First-principles data

crystal & symmetry & functional & result \\
\hline
Y$_{2}$MnScS$_{6}$ & P2$_{1}$/c & r²SCAN & theoretical direct band gap 0.63 eV \\
Sr$_{4}$Ca$_{3}$Au$_{2}$ & C2/m & r²SCAN & second-order elastic constant C$_{46}$ -1.0 GPa \\
TiTaAl & Pnma & r²SCAN & ρλ along the worst axis 30.3 ×10⁻¹⁶ Ω m² \\
Rb$_{2}$Hg$_{2}$Te$_{2}$S & C2/m & r²SCAN+rVV10 & cell volume per atom 34.7 Å3/atom \\
KMoSbO$_{6}$ & Ima2 & r²SCAN & E$_{form}$ -1.96 eV/atom \\
A15 Zr3Sn & Pm-3n & r²SCAN & net spin moment μ$_{S}$ from a spin-orbit calculation 0.73 μB per formula unit \\
C$_{13}$H$_{15}$Cl$_{2}$NO$_{3}$Ru & P$\bar{1}$ & HSE & theoretical band gap E$_{g}$ 3.92 eV \\
Mg$_{2}$CoBr$_{6}$ & P$\bar{3}$1m & HSE & magnitude of the largest Co magnetic moment within atomic spheres 2.69 μB \\
SnSO4 & P-1 & r²SCAN+rVV10 & rate of change of the band gap with pressure -146 meV/GPa; theoretical dE_g/d ln V 3.89 eV; theoretical logarithmic volume derivative of the minimum direct bandgap 3.48 eV; inverse volume compressibility 26.7 GPa \\
PON & P1 & r²SCAN & theoretical direct band gap 5.74 eV \\
Y2Ta4Ga3N3 & C2/c & r²SCAN & yttrium electric field gradient (V$_{zz}$) 2.26 ×10²¹ V/m²; asymmetry parameter of the electric field gradient at Y 0.32 \\
Y$_{6}$Ge$_{3}$TeS$_{2}$ & C2/m & r²SCAN+rVV10 & lightness (L*) 65; CIELAB a* (+ red, − green) 2; b* 1; CIELAB chroma 3 \\
NiCo3(PO4)4 & Pm & r²SCAN+U & P–O nearest-neighbor distance 1.52 Å; Co–O nearest-neighbor distance 1.85 Å; Ni–O nearest-neighbor distance 1.86 Å \\
A-site-ordered perovskite GdCu$_{3}$Mn$_{4}$O$_{12}$ & - & r²SCAN+U & optical dielectric constant (real part, 633 nm) 6.0; Im(ε) at 633 nm 3.7 \\
TaNb$_{2}$Ru$_{5}$B$_{2}$ & P4/mbm & r²SCAN & unscreened plasma frequency 2.71 eV; rms electron group velocity at E$_{F}$ 4.33 ×10⁵ m/s; bulk resistivity × electron mean free path 32.0 ×10⁻¹⁶ Ω m²; minimum unscreened plasma frequency 1.20 eV; maximum plasma frequency 4.37 eV; ρ$_{0λ}$ along the best axis 13.7 ×10⁻¹⁶ Ω m² \\
AgGaSiS4 & I-4 & HSE & theoretical band gap E$_{g}$ 3.56 eV \\